First-principles data

Q: What does PBEsol give for an atomically thin sheet of Bi2Sb2SeTe5 (+3% uniaxial strain along a shortest lattice vector)?
A: The lattice parameter a is 4.368 angstrom, the unit cell dimension b is 7.297 angstrom, the mean distance to the closest neighbouring atom is 3.006 angstrom, the z_max − z_min of the atomic positions is 7.374 angstrom, the shortest bond length from Se to its first coordination sphere is 3.049 angstrom and the maximum first-shell bond length around selenium is 3.094 angstrom.

Task: estimate the PBEsol result for Si2C3 in Imma (at 6 GPa).
Answer: lattice parameter a 2.562 angstrom, unit cell dimension b 2.909 angstrom, c 24.26 angstrom, theoretical density 3.388 g/cm^3, mean distance to the closest neighbouring atom 1.674 angstrom and shortest bond length from C to its first coordination sphere 1.524 angstrom